DFT results

At the r²SCAN on HSE06 geometries level, an yttrium–fluorine defect pair (YHf–FO) in HZO (Pc) (polar orthorhombic phase, Hf and Zr in alternate (001) planes, charge -1, spin 1/2, on the O site with 1 Hf and 2 Zr at a mean 2.11 Å, about C1 symmetry, nucleus: Y with 7 O at 2.15 to 3.00 Å and 1 F at 2.32 Å, part of the defect, 3.9 Å from the atom with the most spin) (remark: hardly checked against measurements for such a metal; this charge is never the stable one; the isotropic part lacks core polarization) shows a ⁸⁹Y isotropic hyperfine coupling constant of 0.10 MHz and an anisotropic ⁸⁹Y hyperfine parameter b (A∥ = a + 2b) of -0.07 MHz.
At the rev-vdW-DF2 level, Al(CH₃)₂F(ads) → Al(CH₃)F(ads) + CH₃(ads) on mixed-terminated (Al/Co) CoAl(110) shows an Al-C separation at the saddle point for the dissociating bond of 2.49 Å, an absolute value of the transition-state imaginary frequency, frozen slab of 174 cm⁻¹, a Bader charge on the adsorbate in the transition state (net) of -0.26 e and a change in forward activation energy on including zero-point energy of -0.02 eV.
At the r²SCAN on r²SCAN+rVV10 geometries level, an N atom (in C10H24N3W; bonded to 2 C and W, and to Al of the surface) of reacted W(NtBu)2(NMe2)2 (split into C10H24N3W (on Al and N) and C2H6N (on Al)) on bare AlN(10-10) (coverage 0.59 per nm²) (remark: other products may be lower) shows a ground-state QTAIM charge of N of -1.40 e, a Bader charge of N with the core hole (hole charge included) of -1.28 e and a screening electrons gained by the adsorbate with the core hole (Bader count, which overstates charge transfer) of 0.25.
At the rev-vdW-DF2 level, AlH(CH₃)₂ adsorbed on an aluminum-terminated Al₃Ta(110) slab precovered with 7.2 bromine atoms per nm² (supercell area of 1.4 nm²) (remark: the surface itself rearranges; the layer rearranges into a lower form than its reference; may include a further rebuilding of the surface) shows a shortest H–Al bond length between adsorbate and surface of 1.66 Å, a longest Al–C bond in the adsorbed species of 1.96 Å and an Al–H bond distance in the adsorbate of 1.76 Å.
According to LAK on r²SCAN geometries, InSb (F-43m) with Se replacing 3.12% of the Sb atoms (4.5×10²⁰ cm⁻³) (neutral dopant repeated periodically, cell clamped at the dopant-free r2SCAN+rVV10 lattice, SO coupling ignored) (remark: not checked against measurements; the Fermi level is uncertain; the sampled k-points may miss some valleys) has a Fermi level relative to the conduction band minimum of 0.959 eV.
According to hybrid DFT (HSE06), a nitrogen–nitrogen defect pair (NO–NO) in IGZO (P2/m) (Ga and Zn ordered in rows, charge +1, spin 1/2, on the O site with 2 Ga and 2 Zn at a mean 1.99 Å and the O site with 2 Ga and 2 Zn at a mean 1.99 Å, about C2h symmetry, nucleus: N with 1 N at 1.39 Å, 1 Ga at 1.85 Å and 2 Zn at 2.27 to 2.29 Å, part of the defect and with the most spin, mean of 2 alike) has a ¹⁴N Fermi contact hyperfine constant of 16.7 MHz, a nitrogen-14 anisotropic hyperfine parameter (A∥ − a)/2 of 21.5 MHz, an integrated spin magnetization in the atom's Voronoi volume of 0.414 electrons, a l = 0 projected spin population in the atom's PAW sphere of 0.011 electrons and a net p-electron spin within the atom's projector augmented-wave sphere of 0.272 electrons.
At the hybrid DFT (HSE06) level, a regular Al atom (as a self-trapping site) near the interface of amorphous Al2O3 on amorphous InGa3Zn2O8 (1.9 Å deep in the a-Al₂O₃ layer measured from interface 2, bonded to 4 O) (remark: one site in one model) shows a net magnetic moment (spin only) in charge state 0 of 0.00 μB.
According to HSE06 on r²SCAN geometries, a Ga atom (bonded to 4 O; 2.99 Å from the defect) at interstitial H (charge -1; as a hydroxyl; nearest metals Ga at 2.4 Å, Zn at 2.5 Å, In at 2.6 Å, Zn at 2.8 Å and Zn at 2.8 Å) in amorphous multicomponent oxide with In, Ga and Zn cations in a mole ratio of 1:3:2 (remark: such values missed their lab check; a learned potential made the glass; metals trap two of the electrons, and in HSE06 such forms are almost never as stable as charge +1) has a ⁷¹Ga quadrupolar coupling constant C_Q of 19.1 MHz.
At the RPBE ΔSCF on r²SCAN+rVV10 geometries level, an F atom (in C4F2; bonded to C; F-C 1.35 Å) of reacted hexafluorobutadiene (split into 4 × F (on Ta) and C4F2 (on Ta)) on clean Ta(110) surface (adsorbed at an areal density of 0.81/nm²) (remark: its lab check passed, but had no case like this; other products may be lower) shows a F 1s core-level binding energy relative to E_F (calibrated against one experimental peak) of 685.91 eV.
According to LDA on r²SCAN+rVV10 geometries, La-doped 180° (010) domain wall (La on the Hf site) in the polar orthorhombic Pca2_1 phase of HfO₂ (with the tetragonal pattern reversed and the polar layers in register, which is locally Pbca, at -2% biaxial strain across the polar axis, charge -1, defect at (0, 0, 0) of the non-polar parent's cell, one defect per 52 Å² of wall, wall moving with oxygen crossing the cation plane) (remark: not checked against measurements) has a domain-wall propagation barrier in the absence of the defect, at equal wall area of 0.775 eV.
At the harmonic transition-state theory on RPBE//rev-vdW-DF2 level, the surface reaction MoO₂Br₂_ad → MoO₂Br_ad + Br_ad on Si-terminated Mo₃Si(110) in the presence of 11.8 coadsorbed O per nm² (supercell area of 1.35 nm²) (remark: the surface itself rearranges; the layer rearranges into a higher form than its reference, and a lower one may exist; the layer has a lower arrangement that the search missed; the saddle has no imaginary mode on a rigid slab; the reactant is unbound in this method, so this means little) shows a log10 of the forward rate constant in s⁻¹ at 200 °C of 8.6, a log10 of the forward rate constant in s⁻¹ at 300 °C of 9.3 and a log10 of the forward rate constant in s⁻¹ at 400 °C of 9.8.
According to r²SCAN+rVV10//rev-vdW-DF2, the reaction Pt(CH3)3(Cp)* → Pt(cyclo[CCHCHCHCH])(CH3)3* + H* on Si-terminated PtSi(011) (axes b < a < c) precovered with 5.7 I per nm² (supercell area of 1.58 nm²) (remark: the same calculation in rev-vdW-DF2 missed its lab check on clean surfaces' barriers; the layer rearranges into a higher form than its reference, and a lower one may exist; it binds differently on the clean surface) has a transition-state destabilisation relative to the clean surface, both energies referenced to the gas (positive = less stable) of 1.86 eV.
At the LC-ωPBE-D3(BJ)/SMD//B3LYP-D4 with no outer waters level, the aqueous equilibrium [Pb(C2H3N3)(H2O)5]²⁺ + C2H3N3 ⇌ [Pb(C2H3N3)2(H2O)3]²⁺ + 2 H2O (ligand, in any protonation state: 1,2,4-triazole) (remark: the same calculation in ωB97M-V/SMD missed its lab check; the method's mean absolute error on like measurements is 10.4 log units) shows a common logarithm of the equilibrium binding constant at 25 °C of 0.6.
At the r²SCAN on r²SCAN+rVV10 geometries level, a surface Si atom (bonded to 4 Ni and Si, and to Ti of the adsorbate; 0.2 Å above the adsorbate-free surface's top heavy atom) beside intact adsorbed Ti(OiPr)4 on NiSi(010) (clean surface, Pnma indexing, b = shortest axis) (adsorbed at an areal density of 0.44/nm²) (remark: the thin slab distorts; the surface is metastable, as it has a lower form; partly dissociated, with a bond stretched by over 18%) shows a ground-state QTAIM charge of Si of 0.01 e and a Bader charge of Si with the core hole (hole charge included) of -0.70 e.
At the DFT (r2SCAN) level, solute Cd atoms in dimolybdenum carbide (Pbcn) (rich limits from the elemental reference phases or the onset of spontaneous vacancy formation, neglecting secondary compound phases) (remark: this method missed its lab check) shows a Mo-rich equilibrium activation enthalpy of diffusion via V_Mo, with its most stable site as the zero of energy of 5.05 eV and a C-rich equilibrium activation enthalpy of diffusion via V_Mo, with its most stable site as the zero of energy of 4.79 eV.
According to DFT (r2SCAN), hafnium diboride (P6/mmm) (AlB₂-type crystal, [21̄1̄0] shear loading on (0001), cell otherwise free to relax) has a τ_true at shear strain γ = 1.4% of 3.81 GPa, a τ_true at shear strain γ = 3.5% of 9.45 GPa, a τ_true at shear strain γ = 7% of 18.4 GPa, a τ_true at shear strain γ = 10.5% of 26.4 GPa, a τ_true at shear strain γ = 14% of 33.1 GPa and a τ_true at shear strain γ = 17.5% of 38.3 GPa.
According to RPBE//rev-vdW-DF2, SiHI(a) → SiI(a) + H(a) on CoSi₂(110)-Co/Si (remark: not checked against measurements) has an energy change of the surface reaction, each species adsorbed on its own of -0.64 eV.
At the r²SCAN + one-dimensional multiphonon theory with HSE06 coupling level, titanium incorporated on the lanthanum sublattice (TiLa) in A-lanthanum oxide (overall spin moment 0 μB when the defect charge is +1, 1 μB when it is 0) (remark: from an extrapolated curve; such values missed their lab check badly, and real capture can be far faster) shows a σ_n(T = 300 K) for direct multiphonon capture of an electron at a defect of charge +1 of 2.7e-15 cm².
At the DFT (r2SCAN) level, a Ga atom (neighbours O at 1.86, 1.88, 1.94 and 2.10 Å; H at 1.63 Å; nearest metal Zn at 3.12 Å; 1.63 Å from the defect) at an O vacancy holding one H (charge +1; as H on metal; the missing O was bonded to 1 In, 2 Ga and 1 Zn; nearest metals Ga at 1.8 Å, In at 2.0 Å, Ga at 2.6 Å, Zn at 3.1 Å and Ga at 3.2 Å) in amorphous multicomponent oxide with In, Ga and Zn cations in a mole ratio of 3:2:1 (remark: such values missed their lab check; a learned potential made the glass) shows a ⁷¹Ga quadrupolar coupling constant C_Q of -9.5 MHz and a η_Q of 0.40.
According to DD-r²SCAN, chlorine incorporated on the arsenic sublattice (ClAs) in gallium arsenide (overall spin moment 1 μB when the defect charge is +1, 0 μB when it is 0) (remark: one charge is never the lowest (negative U)) has a configuration-coordinate difference ΔQ between the q = +1 and q = 0 equilibrium geometries of 13.49 amu^½ Å and a largest atomic displacement between the +1 and 0 charge states of 0.92 Å.
According to PBEsol + harmonic transition-state theory on rescaled r²SCAN geometries and vibrations, interstitial boron diffusion in platinum dialuminide (Fm3̄m) (at the energy minimum B displaces one Pt atom and sits on its lattice site) (remark: not checked against measurements; the lowest interstitial has a host atom off its site, which may take a high barrier to reach; in the undisturbed crystal it would dissolve less, bind to vacancies much more strongly and perhaps move faster; reaching this path from the most stable site may cost more) has a log₁₀ D (D in m²/s) at 100 °C of -27.6, a log₁₀ D (D in m²/s) at 400 °C of -18.2, a log₁₀ D (D in m²/s) at 800 °C of -13.9, a diffusion E_a (local Arrhenius slope, 400 °C) of 1.56 eV and a log10 of the diffusion pre-exponential factor D_0 (m²/s) at 400 °C of -6.5.
According to HSE06 ΔSCF on r²SCAN+rVV10 geometries, an N atom (bonded to H and 2 C, and to Al of the surface) of intact adsorbed HNMe2 on clean a-Al₂O₃ slab (adsorbed at an areal density of 0.90/nm²) (remark: not checked against measurements; one small patch, and a learned potential made the glass) has a N 1s core-level shift with respect to N with H and 2 C neighbors in free HNMe2 of 2.01 eV.
At the DFT (r2SCAN) level, an O atom (bonded to 4 Zn at 1.91 to 2.05 Å) (the lower in coupling of 2 such) in Ga-Zn-O in the amorphous phase (Ga:Zn at. ratio 1:5) (pristine, quenched model 6) (remark: such values missed their lab check; a learned potential made the glass) shows a ¹⁷O C_Q of 1.75 MHz and a η_Q of 0.76.
According to one-shot HSE06 on r²SCAN+rVV10 orbitals and geometries, the 6-cation-layer free-standing (101̄0) slab of hexagonal wurtzite GaN (P63mc) (1 In_Ga in a bare 2×1 cell of 33 Å², dopants in the innermost layers) (remark: not checked against measurements) has a solution energy (taking up wurtzite InN and giving off wurtzite GaN) of 0.360 eV per In.